First-principles data

[HSE06 on r²SCAN geometries] low-density a-InGaZnO₄ (ρ = 5.53 g/cm³), O atom (neighbours Ga at 1.82 Å (which has 4 O), Zn at 1.91 Å (3 O), Zn at 2.04 Å (5 O); 3.03 Å from the defect) at an O vacancy holding one H (charge -1; as H on metal; the missing O was bonded to 3 In and 1 Zn; nearest metals Zn at 2.1 Å, In at 2.3 Å, In at 2.5 Å, In at 2.5 Å and In at 2.8 Å) (remark: such values missed their lab check; a learned potential made the glass; it may ionize in a larger cell; metals trap two of the electrons, and in HSE06 such forms are almost never as stable as charge +1; the sign means little, as η is near 1): quadrupole coupling C_Q of ¹⁷O = 4.66 MHz, field-gradient asymmetry η = 0.99
[r2SCAN] Ga-Zn-O in the amorphous phase (Ga:Zn at. ratio 1:1), O atom (neighbours Ga at 1.86 Å (which has 4 O), Ga at 1.88 Å (4 O), Zn at 2.04 Å (4 O); 3.5 Å from the defect) at an O vacancy (charge 0; the missing O was bonded to 2 Ga and 1 Zn; nearest metals Ga at 1.2 Å, Ga at 1.7 Å, Zn at 2.7 Å, Ga at 3.1 Å and Zn at 3.3 Å) (remark: such values missed their lab check; a learned potential made the glass): quadrupole coupling C_Q of ¹⁷O = 4.06 MHz, field-gradient asymmetry η = 0.28
[r2SCAN] In-Zn-O in the amorphous phase (In:Zn at. ratio 2:1), O atom (bonded to 4 In; to 3 In without the defect; 3.72 Å from the defect) at an O vacancy (charge +2; the missing O was bonded to 4 In; nearest metals In at 2.4 Å, In at 2.4 Å, In at 2.7 Å, In at 2.9 Å and Zn at 3.6 Å) (remark: such values missed their lab check; a learned potential made the glass): quadrupole coupling C_Q of ¹⁷O = 2.11 MHz, field-gradient asymmetry η = 0.55
[r2SCAN] In-Zn-O in the amorphous phase (In:Zn at. ratio 5:1), O atom (neighbours Zn at 2.00 Å (which has 5 O), Zn at 2.02 Å (4 O), Zn at 2.16 Å (5 O), In at 2.18 Å (5 O); 2.75 Å from the defect) at an O vacancy (charge 0; the missing O was bonded to 3 In; nearest metals In at 1.8 Å, In at 1.9 Å, In at 2.2 Å, Zn at 3.4 Å and Zn at 3.5 Å) (remark: such values missed their lab check; a learned potential made the glass; it may ionize in a larger cell; includes a lasting rearrangement of the glass; the sign means little, as η is near 1): quadrupole coupling C_Q of ¹⁷O = -2.12 MHz, field-gradient asymmetry η = 0.90
[LAK on r²SCAN geometries] In-Zn-O in the amorphous phase (In:Zn at. ratio 1:2), O atom (bonded to 4 Zn; 2.85 Å from the defect) at an O vacancy with one H 2.5 Å away (charge -1; as H on metal; the missing O was bonded to 1 In and 3 Zn; the metals nearest to the vacant site are In at 1.6 Å, Zn at 1.8 Å, Zn at 1.8 Å, Zn at 2.1 Å and In at 3.4 Å) (remark: such values missed their lab check; a learned potential made the glass; it may ionize in a larger cell; metals trap two of the electrons, and in HSE06 such forms are almost never as stable as charge +1; the sign means little, as η is near 1): quadrupole coupling C_Q of ¹⁷O = 1.12 MHz
[r2SCAN] amorphous-phase Ga₂O₃, O atom (bonded to 3 Ga; 2.89 Å from the defect) at an O vacancy (charge +2; the missing O was bonded to 3 Ga; nearest metals Ga at 2.1 Å, Ga at 2.1 Å, Ga at 2.2 Å, Ga at 3.1 Å and Ga at 3.1 Å) (remark: such values missed their lab check; a learned potential made the glass): quadrupole coupling C_Q of ¹⁷O = 5.79 MHz, field-gradient asymmetry η = 0.75
[HSE06 on r²SCAN geometries] amorphous Ga-Zn oxide (Ga:Zn = 1:5), O atom (bonded to 1 Ga and 3 Zn at 1.86 to 2.20 Å), defect-free, quenched sample 5 (remark: such values missed their lab check; a learned potential made the glass): quadrupole coupling C_Q of ¹⁷O = -2.68 MHz
[LAK on r²SCAN geometries] In-Ga-Zn oxide (amorphous, 3:2:1 metal atomic ratio), O atom (bonded to 3 In; 3.96 Å from the defect) at interstitial H (charge -1; as H on metal; nearest metals Ga at 1.5 Å, In at 2.3 Å, Ga at 3.4 Å, Ga at 3.7 Å and Zn at 3.8 Å) (remark: such values missed their lab check; a learned potential made the glass; usually not the lowest form at this charge; includes a lasting rearrangement of the glass): quadrupole coupling C_Q of ¹⁷O = 5.86 MHz
[r2SCAN] In-Ga-O in the amorphous phase (In:Ga at. ratio 3:1), O atom (bonded to 3 In and 1 Ga at 2.04 to 2.27 Å), melt-quench model no. 5, without defects (remark: such values missed their lab check; a learned potential made the glass; the sign means little, as η is near 1): quadrupole coupling C_Q of ¹⁷O = 2.11 MHz, field-gradient asymmetry η = 0.96
[r2SCAN] Ga-Zn-O in the amorphous phase (Ga:Zn at. ratio 5:1), O atom (bonded to 3 Ga and 1 Zn at 1.90 to 2.13 Å), melt-quench model no. 7, without defects (remark: such values missed their lab check; a learned potential made the glass; the sign means little, as η is near 1): quadrupole coupling C_Q of ¹⁷O = -2.27 MHz, field-gradient asymmetry η = 0.97
[r2SCAN] In-Ga-Zn oxide (amorphous, 2:3:1 metal atomic ratio), O atom (bonded to 2 In and 1 Ga; to 3 In and 1 Ga without the defect; 2.91 Å from the defect) at interstitial H (charge +1; as a hydroxyl; nearest metals Ga at 2.6 Å, Zn at 2.6 Å, In at 2.7 Å, In at 2.7 Å and In at 2.7 Å) (remark: such values missed their lab check; a learned potential made the glass; the structure isn't a minimum in HSE06; includes a lasting rearrangement of the glass): quadrupole coupling C_Q of ¹⁷O = 3.48 MHz, field-gradient asymmetry η = 0.79
[HSE06 on r²SCAN geometries] amorphous Ga-Zn oxide (Ga:Zn = 2:1), O atom (bonded to 3 Ga at 1.81 to 2.07 Å), defect-free, quenched sample 8 (remark: such values missed their lab check; a learned potential made the glass; the sign means little, as η is near 1): quadrupole coupling C_Q of ¹⁷O = -5.64 MHz